First-principles data

Within PBE+D3(BJ), trigonal Ga₈Te₂Se₅S in No. 156 is found to have a direction-averaged hole mass mh (harmonic mean) of 0.275 m0.
Within GW (G₀W₀@LDA), trigonal MoWS₃Se in No. 156 (+0.8% equibiaxial strain in (0001)) (remark: doubtful) is found to have a calculated E_gap of 1.04 eV.